Computed values

Task: estimate the DFT-r2SCAN result for Rb3NaBe2F8 (P-3m1).
Answer: ε_inf 1.96, n 1.40, optical birefringence 0.002, sub-gap reflectivity R 0.028, electronic part of the polarisability (αel) 12.2 Å³ per formula unit and wavenumber of the highest-lying longitudinal polar phonon 952 cm⁻¹

Q: What does DFT-HSE06 give for CuGaSeS (Cc)?
A: The ε_inf is 7.08, the n is 2.66, the optical birefringence is 0.036, the sub-gap reflectivity R is 0.206 and the electronic part of the polarisability (αel) is 12.9 Å³ per formula unit.

Q: What does DFT-HSE06 give for ThZr2F12 (C2/m, no. 12)?
A: The ε_inf is 2.45, the n is 1.57, the optical birefringence is 0.022, the sub-gap reflectivity R is 0.049 and the electronic part of the polarisability (αel) is 16.1 Å³ per formula unit.

Q: What does r²SCAN+U and HSE06 give for Rb2CrCl5·H2O (Pnma)?
A: The ε_inf is 2.70, the ionic dielectric constant is 2.73, the n is 1.64, the optical birefringence is 0.058, the sub-gap reflectivity R is 0.059 and the electronic part of the polarisability (αel) is 21.3 Å³ per formula unit.

Task: estimate the r²SCAN and HSE06 result for Li8TaO6 (P-1, no. 2).
Answer: ε_inf 3.29, ionic dielectric constant 9.12, n 1.81, optical birefringence 0.043, sub-gap reflectivity R 0.084 and electronic part of the polarisability (αel) 13.4 Å³ per formula unit

Q: What does DFT-HSE06 give for GaNbO4 (C2/m)?
A: The ε_inf is 3.97, the n is 1.99, the optical birefringence is 0.095, the sub-gap reflectivity R is 0.110 and the electronic part of the polarisability (αel) is 8.87 Å³ per formula unit.

Q: What does DFT-r2SCAN give for SrZr(PO4)2 (P-1, no. 2)?
A: The ε_inf is 3.04, the ionic dielectric constant is 6.89, the n is 1.74, the optical birefringence is 0.047, the sub-gap reflectivity R is 0.073 and the electronic part of the polarisability (αel) is 15.1 Å³ per formula unit.

Task: estimate the DFT-r2SCAN result for Bi2(SeO3)2(SeO4) (C2/c, no. 15).
Answer: ε_inf 4.01, ionic dielectric constant 12.1, n 2.00, optical birefringence 0.183, sub-gap reflectivity R 0.112 and electronic part of the polarisability (αel) 27.0 Å³ per formula unit

Task: estimate the DFT-HSE06 result for Y3CuSnS7 (P63, no. 173).
Answer: ε_inf 6.61, n 2.57, optical birefringence 0.008, sub-gap reflectivity R 0.194 and electronic part of the polarisability (αel) 40.0 Å³ per formula unit

Q: What does DFT-r2SCAN give for GaAl(PO4)2 (C2)?
A: The ε_inf is 2.30, the ionic dielectric constant is 1.95, the n is 1.52, the optical birefringence is 0.008, the sub-gap reflectivity R is 0.042 and the electronic part of the polarisability (αel) is 12.4 Å³ per formula unit.

Q: What does DFT-r2SCAN give for B8O (Cm, no. 8)?
A: The ε_inf is 6.35, the ionic dielectric constant is 0.63, the n is 2.52, the optical birefringence is 0.030, the sub-gap reflectivity R is 0.186 and the electronic part of the polarisability (αel) is 10.1 Å³ per formula unit.

Task: estimate the r²SCAN+U and HSE06 result for SrVO3 (P21/m).
Answer: ε_inf 3.54, ionic dielectric constant 10.0, n 1.88, optical birefringence 0.242, sub-gap reflectivity R 0.094 and electronic part of the polarisability (αel) 8.29 Å³ per formula unit